Simulation summary

BEEF-vdW predicts that a neutral Sn-on-Cd antisite (site 2 of 2) in Cd3SnSe4 (space group P4/mmm) (32-atom cell, from the pure elements) (remark: doubtful: it includes the strain energy of another functional's geometry) has a formation enthalpy of 0.30 eV.